crystal & space group & case & theory & remark & isotropic ¹³⁹La hyperfine coupling a [MHz] & axial ¹³⁹La hyperfine coupling b (A∥ = a + 2b) [MHz] \\
\hline
hexagonal La2O3 & P-3m1, #164 & Y–vacancy defect pair (Y_La–V_O), charge -1, spin 1/2, on the O site with 6 La at a mean 2.73 Å, about C1 symmetry, nucleus: La with 7 O at 2.37 to 2.91 Å, 3.73 Å from the atom with the most spin & PBEsol on HSE06 geometries & this charge is never the stable one; the defect's images may have set the spin's place; the isotropic part lacks core polarization & 0.94 & 4.25 \\